[PET-OMat-S (machine-learned potential)] Fe-Co-Pt compound Fe5Co4Pt (P4/mmm): GH = 73.60 GPa, Young's modulus E in the Hill approximation = 194.4 GPa, elastic tensor component C11 = 240.4 GPa, elastic tensor component C12 = 140.1 GPa, elastic tensor component C13 = 158.9 GPa, elastic tensor component C33 = 231.5 GPa
[r2SCAN meta-GGA] ZrN (P63/mmc), neutral N vacancy, 36-atom cell: average outward relaxation of the first-neighbor shell around the defect = 0.038 Å, maximum change in position of a host atom = 0.083 Å
[MACE-MPA-0 (machine-learned potential)] CoCuAl2 (Cmmm): bulk elastic modulus = 116 GPa
[PET-OMat-S+D3(BJ) (machine-learned potential)] Ga4In4AsP3Sb4 (P3m1): polycrystalline transverse sound velocity = 2.266 km s⁻¹, ΘD (elastic) = 249.2 K
[vdW-DF-cx] hcp Ni (P63/mmc), (10-10) surface, 4.2 Å film: theoretical energy band gap = 0.0 eV; vs experiment: bulk Ni (Fm-3m): band gap 0 eV (a metal, no gap)
[SCAN] FeVO4 (ferric vanadate) (Cmcm) (remark: not the ground state): net magnetization = 0.8 μ_B/atom
[DFT (PBE)] CdZrN2 (R-3m), (10-10) surface, 3.8 Å film: E_vac − E_VBM = 4.4 eV
[DFT (PBE)] CuAl2-type Ta2Ni (I4/mcm), (101) slab, t_film = 7.5 Å: DOS within ~0.2 eV of EF = 1.107 states/eV per atom